DFT results

With LAK on r2SCAN geometries, we obtain for a Ga atom (bonded to 4 O; 3.63 Å from the defect) at interstitial H (charge -1; as H on metal; nearest metals Zn at 1.7 Å, Ga at 1.7 Å, Ga at 3.1 Å, In at 3.4 Å and In at 3.4 Å) in InGaZnO$_{4}$ (amorphous) (remark: such values missed their lab check; a learned potential made the glass; usually not the lowest form at this charge; includes a lasting rearrangement of the glass) a quadrupole coupling C_Q of ⁷¹Ga of 23.0 MHz.